Formula	Case	Method	Remark	Result
P-for-Te substitution in a freestanding 2H-phase MoTe₂ monolayer	-	hybrid DFT (HSE06)	such sites, shapes and spins missed their lab check	net spin polarization N_↑ − N_↓ in the -1 charge state 0.0 μ_B; dNN(P–Mo), q = -1 2.43 Å; net Bader charge of P in the -1 charge state -0.62 e
iodine ad-atom on a free-standing single sheet of hexagonal BN	-	hybrid DFT (HSE06)	such sites, shapes and spins missed their lab check	net spin polarization N_↑ − N_↓ in the -1 charge state 0.0 μ_B
near-interface N vacancy in Al₂O₃/GaN(0001)	6.1 Å deep in GaN from interface 2, the N-polar (0001̄) face of GaN in contact with Al₂O₃, 4-fold Ga coordinated	hybrid DFT (HSE06)	one site in one model	total spin magnetic moment (q = +1) 0.00 μ_B; shortest distance between Ga atoms on opposite sides of the vacancy, charge state +1 3.18 Å
an O vacancy with added H near the interface of amorphous Al2O3 on amorphous InGaZnO4	5.1 Å into the amorphous Al2O3 from interface 1	hybrid DFT (HSE06)	one site in one model	total spin magnetic moment (q = +1) 0.00 μ_B; shortest bond length of the H atom, to Al, charge state +1 1.672 Å; net atomic charge on the H atom from IAO population analysis, charge state +1 -0.25 e
defect complex of an oxygen vacancy and an added sulfur atom near the a-Al₂O₃/a-InGa₃Zn₂O₈ heterointerface	0.3 Å deep in a-InGa₃Zn₂O₈, measured from interface 1	hybrid DFT (HSE06)	one site in one model	total spin magnetic moment (q = +4) 0.00 μ_B; shortest bond length of the S atom, to O, charge state +4 1.533 Å; net atomic charge on the S atom from IAO population analysis, charge state +4 1.02 e
SiO2 on Si(001) under 1.5% biaxial tension	Si dangling bond (backed by three Si, a model of the Pb1 centre) near the interface, distance from interface 1 into the Si: 1.1 Å	hybrid DFT (HSE06)	one site in one model	total spin magnetic moment (q = -1) 0.00 μ_B; shortest interatomic distance from the Si atom to a bonded neighbor, Si, charge state -1 2.348 Å; net atomic charge on the Si atom from IAO population analysis, charge state -1 -0.40 e
C on Si's site near the interface of nitrided SiO2 on 4H-SiC(11-20)	0.9 Å into the 4H-SiC from interface 2, at a site bonded to 1 C + 2 N + 1 O	hybrid DFT (HSE06)	one site in one model	total spin magnetic moment (q = +1) 1 μ_B; shortest bond length of the C atom, to O, charge state +1 1.328 Å; net atomic charge on the C atom from IAO population analysis, charge state +1 0.56 e; max. Hirshfeld spin per atom (C, q = +1) 0.57 μ_B
O vacancy with added NH near the interface of amorphous SiO₂ on amorphous InGaZnO₄	0.8 Å deep in a-InGaZnO₄, measured from interface 1	hybrid DFT (HSE06)	one site in one model	total spin magnetic moment (q = +1) 1 μ_B; max. Hirshfeld spin per atom (N, q = +1) 0.78 μ_B
H interstitial at the SiO₂/Si₀.₇₅Ge₀.₂₅(001) interface (Si₀.₇₅Ge₀.₂₅ strained to Si)	1.0 Å into the Si0.75Ge0.25 from interface 2, bonded to 1 O at charge +1, bonded to 1 Si at charge -1	hybrid DFT (HSE06)	one site in one model; its depth differs with its charge	total spin magnetic moment (q = +1) 0.00 μ_B; shortest bond length of the H atom, to O, charge state +1 0.997 Å; net atomic charge on the H atom from IAO population analysis, charge state +1 0.41 e
Si vacancy near the interface of coherently strained Si₀.₇₅Ge₀.₂₅ on a Si(001) substrate	7.5 Å into the Si from interface 1, at a site bonded to 4 Si	hybrid DFT (HSE06)	one site in one model	total spin magnetic moment (q = 0) 0.00 μ_B; shortest distance between Si atoms on opposite sides of the vacancy, charge state 0 2.96 Å
O vacancy near the o-Hf₀.₅Zr₀.₅O₂(100)/a-SiO₂ interface	3.0 Å into the orthorhombic Hf₀.₅Zr₀.₅O₂ layer from interface 2, coordinated by 2 Hf plus 1 Zr	hybrid DFT (HSE06)	one site in one model	total spin magnetic moment (q = +2) 0.00 μ_B; shortest Hf-Zr distance across the vacancy in charge state +2 4.06 Å
interstitial O near the interfaces of ZrO₂ over SiO₂ on Si(001)	3.2 Å into the amorphous ZrO2 from interface 3, the second interface of SiO2 with ZrO2, bonded to 3 Zr at charge -2	hybrid DFT (HSE06)	one site in one model	total spin magnetic moment (q = -2) 0.00 μ_B; shortest bond length of the O atom, to Zr, charge state -2 2.034 Å; net atomic charge on the O atom from IAO population analysis, charge state -2 -0.83 e
germanium dangling bond backed by three germanium atoms near the interface between nitrided GeO₂ and (001) germanium	distance from interface 1 into the Ge: 0.9 Å	hybrid DFT (HSE06)	one site in one model	total spin magnetic moment (q = -1) 0.00 μ_B; shortest interatomic distance from the Ge atom to a bonded neighbor, Ge, charge state -1 2.469 Å; net atomic charge on the Ge atom from IAO population analysis, charge state -1 -0.12 e
interstitial O near the interface of SiO2 on Si3N4	1.9 Å into the amorphous SiO2 from interface 1, bonded to 2 Si at charge +2, bonded to 2 Si at charge -2	hybrid DFT (HSE06)	one site in one model	total spin magnetic moment (q = -2) 0.00 μ_B; shortest bond length of the O atom, to Si, charge state -2 1.627 Å; net atomic charge on the O atom from IAO population analysis, charge state -2 -0.92 e
an O vacancy near the interface of amorphous Al2O3 on amorphous SiO2	4.4 Å into the amorphous Al2O3 from interface 1, at a site bonded to 3 Al	hybrid DFT (HSE06)	one site in one model	total spin magnetic moment (q = 0) 0.00 μ_B; shortest distance between Al atoms on opposite sides of the vacancy, charge state 0 2.58 Å
Se on W's site in free-standing monolayer WSe2 (2H) under 2% biaxial tension	-	hybrid DFT (HSE06)	may be a broken-symmetry spin state; such sites, shapes and spins missed their lab check	net spin polarization N_↑ − N_↓ in the 0 charge state 0.0 μ_B